First-principles data

At the r²SCAN level, InCu2Sb (No. 187) shows a ρ0λ averaged over transport directions of 12.04 10⁻¹⁶ Ω m², a ρ0λ within the basal plane of 10.85 10⁻¹⁶ Ω m², a product of resistivity and electron mean free path along the c direction of 15.45 10⁻¹⁶ Ω m², an isotropic Poisson ratio (VRH) of 0.317, a vL (polycrystal) of 4.116 km/s and a S-wave velocity of the polycrystalline material of 2.131 km/s.